Simulation summary

compound	space group	system	functional	remark	result
AgCuHgI4	P222	(001) in-plane biaxial strain of +2%, no out-of-plane cell relaxation	PBE	-	energy relative to the unstrained cell 2.837 meV/atom; mean in-plane stress, positive in tension 0.630 GPa
WMoO6	P4mm	-1.5% biaxial strain in the (001) plane	PBE	-	energy relative to the unstrained cell 7.466 meV/atom; mean in-plane stress, positive in tension -5.250 GPa
Sc2TaVO8	I-4	(001)-plane biaxial strain: -2%	MACE-MPA-0 (machine-learned potential)	-	energy relative to the unstrained cell 10.64 meV/atom; mean in-plane stress, positive in tension -7.804 GPa
ErZn5	P6/mmm	ε_[0001] = -0.5%, uniaxial	MACE-MPA-0 (machine-learned potential)	-	energy relative to the unstrained cell 0.185 meV/atom; uniaxial stress, positive in tension -0.712 GPa
Sn2GeSi3N8	Pm	(010)-plane biaxial strain: -3%	PET-OMat-S (machine-learned potential)	-	energy relative to the unstrained cell 23.32 meV/atom; mean in-plane stress, positive in tension -9.827 GPa
LuSc2N3	Immm	+2.4% uniaxial strain along [001]	PBE	-	energy relative to the unstrained cell 7.331 meV/atom; uniaxial stress, positive in tension 8.044 GPa
tetragonal rutile stannic oxide	-	(001)-plane biaxial strain: +3%	LAK	-	energy relative to the unstrained cell 18.74 meV/atom; mean in-plane stress, positive in tension 8.282 GPa
TaNbAsP	Imm2	ε_[100] = +1%, uniaxial	PBE	-	energy relative to the unstrained cell 1.108 meV/atom; uniaxial stress, positive in tension 2.231 GPa; mean Fermi velocity 3.225 10⁵ m/s
SnSi3	P3m1	+1.6% axial strain along [11-20] at fixed cross-section	MS2	doubtful: it includes the strain energy of another functional's geometry	energy relative to the unstrained cell -0.604 meV/atom
Zr2Nb3C2N3	Cm	+1.5% uniaxial strain along [100]	PBE	doubtful: it includes the strain energy of another functional's geometry	energy relative to the unstrained cell -1.479 meV/atom
HgZnSe2	P3m1	+2.4% axial strain along [1-100] at fixed cross-section	Stillinger-Weber (force field)	-	energy relative to the unstrained cell 4.463 meV/atom; uniaxial stress, positive in tension 2.329 GPa
Sc2InGaS6	Cm	(001)-plane biaxial strain: +1%	PET-OMat-S (machine-learned potential)	-	energy relative to the unstrained cell 0.988 meV/atom; mean in-plane stress, positive in tension 0.701 GPa
Li6CS	P-6m2	(0001)-plane biaxial strain: -1.5%	PET-OMat-S (machine-learned potential)	-	energy relative to the unstrained cell 2.129 meV/atom; mean in-plane stress, positive in tension -1.907 GPa
Cu6GaSn	Pmm2	(001)-plane biaxial strain: -1.6%	PET-OMAD-S (machine-learned potential)	-	energy relative to the unstrained cell 3.296 meV/atom; mean in-plane stress, positive in tension -2.624 GPa
HfZrSi2O8	I-4m2	(110)-plane biaxial strain: -1.5%	PET-OMat-S (machine-learned potential)	-	energy relative to the unstrained cell 5.081 meV/atom; mean in-plane stress, positive in tension -4.941 GPa
thallium tetrafluoroaluminate (TlAlF4)	P4/mmm	+3% axial strain along [001] at fixed cross-section	RPBE	-	energy relative to the unstrained cell 2.848 meV/atom; uniaxial stress, positive in tension 1.906 GPa
Cd2SeTe	R3m	(0001)-plane biaxial strain: +1.2%	PBE	-	energy relative to the unstrained cell 2.031 meV/atom; mean in-plane stress, positive in tension 0.815 GPa
InBNSb	P3m1	(11-20) in-plane biaxial strain of +1.5%, no out-of-plane cell relaxation	PET-MAD-S 1.6 (machine-learned potential)	-	energy relative to the unstrained cell 4.906 meV/atom; mean in-plane stress, positive in tension 2.968 GPa
α-germanium monotelluride	-	(11-20) in-plane biaxial strain of +1.6%, no out-of-plane cell relaxation	CHGNet 0.3.0 (machine-learned potential)	-	energy relative to the unstrained cell 3.461 meV/atom; mean in-plane stress, positive in tension 1.216 GPa
calcium dichloride (CaCl2)	-	nanosheet, isotropic in-plane strain of -1.2%	r2SCAN	-	energy relative to the unstrained cell 1.946 meV/atom; mean in-plane stress, positive in tension -0.408 N/m
Al4P3As	Pm	+0.75% biaxial strain in the (100) plane	PBEsol	-	energy relative to the unstrained cell 1.125 meV/atom; mean in-plane stress, positive in tension 1.190 GPa
Hf3ZrO8	Amm2	ε_[001] = +2%, uniaxial	MACE-MPA-0 (machine-learned potential)	-	energy relative to the unstrained cell 3.397 meV/atom; uniaxial stress, positive in tension 4.596 GPa
V2CrTa3C6	C2/m	(100)-plane biaxial strain: +2.4%	PET-OMat-S (machine-learned potential)	-	energy relative to the unstrained cell 18.76 meV/atom; mean in-plane stress, positive in tension 12.11 GPa
HfZr2TiO8	C222	(001) in-plane biaxial strain of +3%, no out-of-plane cell relaxation	PBEsol	-	energy relative to the unstrained cell 26.81 meV/atom; mean in-plane stress, positive in tension 10.52 GPa
wurtzite CuCl	P63mc	+3% biaxial strain in the (0001) plane, other dimensions held	GFN1-xTB (tight binding)	-	energy relative to the unstrained cell 14.29 meV/atom; mean in-plane stress, positive in tension 3.455 GPa
W2MoO9	Cmmm	(001)-plane biaxial strain: +3.6%	PBE	-	energy relative to the unstrained cell 49.99 meV/atom; mean in-plane stress, positive in tension 13.62 GPa
TiSn3S8	R-3m	ε_[11-20] = +3%, uniaxial	LDA	-	energy relative to the unstrained cell 3.706 meV/atom; uniaxial stress, positive in tension 1.778 GPa
In2Ga3AlAs6	Cm	(001)-plane biaxial strain: +0.5%	PBEsol	-	energy relative to the unstrained cell 0.424 meV/atom; mean in-plane stress, positive in tension 0.559 GPa
zirconium oxide (ZrO2)	P4_2/nmc	(110)-plane biaxial strain: -3%	PBE	-	energy relative to the unstrained cell 27.13 meV/atom; mean in-plane stress, positive in tension -13.12 GPa
manganese monosulfide (MnS)	R-3m	(0001)-plane biaxial strain: +1.2%	PET-OMat-S (machine-learned potential)	-	energy relative to the unstrained cell 1.822 meV/atom; mean in-plane stress, positive in tension 1.425 GPa
monoclinic InSe	C2/m	+1.5% uniaxial strain along [010]	PBE+D3(BJ)	-	energy relative to the unstrained cell 0.923 meV/atom; uniaxial stress, positive in tension 0.759 GPa
Sc3Al2N5	C2/m	-1.5% biaxial strain in the (100) plane	PET-MAD-S 1.6 (machine-learned potential)	-	energy relative to the unstrained cell 7.300 meV/atom; mean in-plane stress, positive in tension -7.913 GPa